Computed values

compound; symmetry; case; method; remark; result
VIr3In2; P4/mmm; (101) surface, 11.2 Å film; r²SCAN; doubtful: it includes the strain energy of another functional's geometry; surface energy 1.85 J m-2
cubic InPdBa; P213, no. 198; -; GGA-PBEsol; -; ΔH_f -0.55 eV atom⁻¹
monoclinic ZrHfS2Se2; C2/m, no. 12; 2D form, layer number N = 1; r²SCAN+D3(BJ); -; IP 6.23 eV
RhBr3; C2/m; sheet, 4 layers; r²SCAN+D3(BJ); -; electron affinity 4.81 eV
monoclinic Ni4PtPdCo8; Pm, no. 6; -; r²SCAN; -; theoretical bandgap energy 0.00 eV
monoclinic InPt3; C2/m, no. 12; neutral interstitial hydrogen (H_{i}), 32-atom supercell; HISS; -; electronic density of states near the Fermi level (within about 0.4 eV) 0.390 states/eV per atom
La2Cu3Al; P63/mmc; -; r²SCAN; -; "lattice parameter a 5.640 angstrom; unit-cell edge length c 8.444 angstrom"
hexagonal AlTaTi6C4; P-6m2, no. 187; neutral titanium vacancy (V_{Ti}) (site 2 of 3), 48-atom supercell; mBEEF; -; electronic density of states near the Fermi level (within about 0.4 eV) 0.424 states/eV per atom
tetragonal AlNi4Fe3; I4/mmm, no. 139; -; MACE-MPA-0 (machine-learned potential); -; cell volume per atom 11.7 Å^3/atom
tetragonal Li2BrI; I-42d, no. 122; -; GGA-PBEsol; -; cell volume per atom 27.9 Å^3/atom
tetragonal AlGaIn2Sb4; P-4m2, no. 115; silicon on the gallium site (Si_{Ga}), 1 out of 4; r²SCAN; doubtful; ΔE_sub 1.40 eV
cubic SnFeNb6; Pm-3, no. 200; lead on the tin site (Pb_{Sn}), 1 out of 4; r²SCAN+rVV10; -; "spin polarization near the Fermi level 19.95 %; total magnetic moment per cell 5.673 Bohr magnetons; largest atomic spin magnetic moment 2.663 Bohr magnetons"
Ga3Al5N8; Pm; Mg substituting for Al (site 3 of 4), 1 in 10; HSEsol; -; "theoretical largest energy gap near the Fermi level 4.244 eV; theoretical energy gap between occupied and unoccupied states 0.000 eV"
orthorhombic Ag5Pd; Cmmm, no. 65; (100) surface, thickness t = 8.1 Å; HSE06; doubtful: it includes the strain energy of another functional's geometry; surface energy 0.91 J m-2
tetragonal Ni2SrGe2; I4/mmm, no. 139; (101) surface, thickness t = 11.5 Å; GGA-PBEsol; -; E_vac − E_F 4.41 eV
orthorhombic Sn4Ge3Si5; Pmm2, no. 25; -; r²SCAN; -; electronic density of states near the Fermi level (within about 0.4 eV) 0.076 states/eV per atom